DFT results

compound  symmetry  system  theory  theoretical energy gap [eV]
ordered Si0.5Sn0.25Ge0.25  Cc  ε_[001] = +2%, uniaxial  LAK  0.92
AgCu3Br4  P-43m  -  PBEsol+D3(BJ)+SOC  0.25